{"formula": "Ta3NbRh4In2", "sg": "Amm2", "xc": "r2SCAN", "largest Nb–ligand distance in the first coordination shell [angstrom]": 3.357}
{"formula": "NbAuLi", "sg": "Cmme", "case": "at a pressure of 3 GPa", "xc": "r2SCAN", "largest Nb–ligand distance in the first coordination shell [angstrom]": 3.023, "relative change in volume ΔV/V_0 [%]": -5.191}